DFT results

Within PBEsol, As$_3$Sb (space group Pm, monoclinic) (uniaxial [001] strain of +0.8%) is found to have a strain energy per atom of 0.494 meV/atom and a tension-positive uniaxial stress of 0.909 GPa.
Within PET-OMat-S+D3(BJ) (machine-learned potential), double perovskite Ba2ScNbO6 (space group Fm-3m) (-1.6% biaxial strain in the (001) plane) is found to have a strain energy per atom of 7.430 meV/atom and an average of the two in-plane principal stresses (tension taken as positive) of -5.413 GPa.
ferroelectric orthorhombic HfO$_2$ (+1.5% equibiaxial strain in (001), other strain components zero) was studied in LDA, where its strain energy per atom equals 8.586 meV/atom and its average of the two in-plane principal stresses (tension taken as positive) equals 8.248 GPa.
Within PET-OMat-S (machine-learned potential), MnCoNi$_6$ (space group Pmm2, orthorhombic) (uniaxial [001] strain of +3%) is found to have a strain energy per atom of 6.865 meV/atom and a tension-positive uniaxial stress of 6.548 GPa.
rock-salt TiN (space group Fm-3m) (-0.75% biaxial strain in the (001) plane) was studied in MEAM (force field), where its strain energy per atom equals 2.387 meV/atom and its average of the two in-plane principal stresses (tension taken as positive) equals -5.401 GPa.
GeC$_5$Si$_2$ (space group Cm, monoclinic) (+2% [100] uniaxial strain, lateral dimensions fixed) was studied in GFN1-xTB (tight binding), where its strain energy per atom equals 6.327 meV/atom and its tension-positive uniaxial stress equals 10.07 GPa.
Sr$_2$HfSnO$_6$ (space group P4/m, tetragonal) (biaxial ε$_∥$ = -1%, (001) plane) was studied in LDA, where its strain energy per atom equals 2.619 meV/atom and its average of the two in-plane principal stresses (tension taken as positive) equals -3.285 GPa.
Within PBE, ordered Hf$_{0.6}$Zr$_{0.4}$N (space group R$\bar{3}$m, rhombohedral) (biaxial ε$_∥$ = +2%, (0001) plane) (remark: doubtful) is found to have a strain energy per atom of 12.43 meV/atom.
YScIn$_2$N$_4$ (space group Pmmm, orthorhombic) (uniaxial [001] strain of +3%) was studied in PBEsol, where its strain energy per atom equals 9.841 meV/atom and its tension-positive uniaxial stress equals 8.303 GPa.
Within SevenNet-l3i5 (machine-learned potential), ZrWMo$_2$N$_4$ (space group P$\bar{3}$m1, trigonal) (biaxial ε$_∥$ = -1%, (11$\bar{2}$0) plane) is found to have a strain energy per atom of 3.111 meV/atom and an average of the two in-plane principal stresses (tension taken as positive) of -4.537 GPa.
Within MACE-MPA-0 (machine-learned potential), ordered Mg$_{0.2}$Cd$_{0.4}$Zn$_{0.4}$O (space group C2/m, monoclinic) (-2.25% [100] uniaxial strain, lateral dimensions fixed) is found to have a strain energy per atom of 4.171 meV/atom and a tension-positive uniaxial stress of -5.329 GPa.
Cd$_2$ZnS$_2$Se (space group Imm2, orthorhombic) (uniaxial [010] strain of -1.2%) was studied in PBEsol, where its strain energy per atom equals 0.720 meV/atom and its tension-positive uniaxial stress equals -0.729 GPa.